{"formula": "Mn1 O7 P2", "sg": "P6_3/m", "xc": "r²SCAN+U", "ρ [g cm⁻³]": 3.10, "formation energy with respect to competing phases [meV per atom]": 9}
{"formula": "strontium gallium arsenide (SrGa2As2)", "sg": "P2/m", "xc": "r²SCAN+rVV10", "ρ [g cm⁻³]": 5.20, "formation energy with respect to competing phases [meV per atom]": -23, "atomization energy per atom [eV/atom]": 3.62, "lab value": "density = 5.175 g/cm³ (monoclinic, 200 K, X-ray density)"}
{"formula": "Ge1 Mo8 O32 Zr3", "sg": "C2", "case": "non-spin-polarized", "xc": "r²SCANh", "ρ [g cm⁻³]": 4.81}
{"formula": "Au1 La2 O1 P2", "sg": "C2/m", "xc": "r2SCAN meta-GGA", "ρ [g cm⁻³]": 7.22, "formation energy with respect to competing phases [meV per atom]": -58, "atomization energy per atom [eV/atom]": 5.44, "density of states at the Fermi level [per eV per atom]": 0.03}
{"formula": "Fe4 Mg1 Mn4 O24 Sr7", "sg": "R3m", "xc": "r2SCAN meta-GGA", "ρ [g cm⁻³]": 5.52, "formation energy with respect to competing phases [meV per atom]": 74, "atomization energy per atom [eV/atom]": 5.21, "density of states at the Fermi level [per eV per atom]": 0.07}
{"formula": "Li2 Mn2 O11 Si4", "sg": "P-1", "xc": "r²SCAN+U", "ρ [g cm⁻³]": 3.16, "formation energy with respect to competing phases [meV per atom]": 9}
{"formula": "rock-salt CaTe", "sg": "Fm-3m", "xc": "r²SCAN+rVV10", "ρ [g cm⁻³]": 4.36, "atomization energy per atom [eV/atom]": 4.29, "lab value": "density = 4.33 g/cm³ (B1), cohesive energy = 662 kJ/mol (heats of formation)"}
{"formula": "titanium nitride (Ti5N4)", "sg": "I4/m", "xc": "r2SCAN meta-GGA", "ρ [g cm⁻³]": 5.19, "formation energy with respect to competing phases [meV per atom]": 13, "atomization energy per atom [eV/atom]": 6.54, "density of states at the Fermi level [per eV per atom]": 0.47}
{"formula": "ZrGaAl2 intermetallic", "sg": "I4/mmm", "xc": "r2SCAN meta-GGA", "ρ [g cm⁻³]": 5.12, "formation energy with respect to competing phases [meV per atom]": 18, "atomization energy per atom [eV/atom]": 4.45, "density of states at the Fermi level [per eV per atom]": 0.29}
{"formula": "Y2MgCo2", "sg": "Immm", "xc": "r2SCAN meta-GGA", "ρ [g cm⁻³]": 5.26, "formation energy with respect to competing phases [meV per atom]": 66, "atomization energy per atom [eV/atom]": 3.94, "density of states at the Fermi level [per eV per atom]": 0.55}
{"formula": "Ba1 F10 Te2", "sg": "C2/c", "xc": "r²SCAN+rVV10", "ρ [g cm⁻³]": 5.05, "formation energy with respect to competing phases [meV per atom]": -35, "atomization energy per atom [eV/atom]": 4.04}
{"formula": "Sc15VC8", "sg": "P3m1", "xc": "DFT (PBEsol)", "ρ [g cm⁻³]": 3.34, "formation energy with respect to competing phases [meV per atom]": 63, "density of states at the Fermi level [per eV per atom]": 0.86}
{"formula": "Bi1 I10 O30 Rb4 Tl1", "sg": "C2", "xc": "r2SCAN meta-GGA", "ρ [g cm⁻³]": 5.21, "formation energy with respect to competing phases [meV per atom]": 9, "atomization energy per atom [eV/atom]": 2.98}
{"formula": "As2 S1 Sc6", "sg": "C2/m", "xc": "r2SCAN meta-GGA", "ρ [g cm⁻³]": 4.10, "formation energy with respect to competing phases [meV per atom]": 3, "atomization energy per atom [eV/atom]": 4.85, "density of states at the Fermi level [per eV per atom]": 0.62}
{"formula": "β-PbO", "sg": "Pbcm", "xc": "optB86b-vdW", "ρ [g cm⁻³]": 9.49, "formation energy with respect to competing phases [meV per atom]": -190, "lab value": "density = 9.63 g/cm³ (massicot)"}
{"formula": "Mn7GaN", "sg": "P4mm", "xc": "r2SCAN meta-GGA", "ρ [g cm⁻³]": 6.40, "formation energy with respect to competing phases [meV per atom]": 17, "atomization energy per atom [eV/atom]": 3.59, "density of states at the Fermi level [per eV per atom]": 0.57}